Calculated properties

Within HSE06, Er3Cu3Sb4 (space group I-43d) (remark: 4f levels left out) is found to have a theoretical band gap of 0.65 eV.

Within r²SCAN+rVV10, ZnSe is found to have a theoretical band gap of 1.85 eV. In experiments on it, the band gap is 2.8 eV (cubic).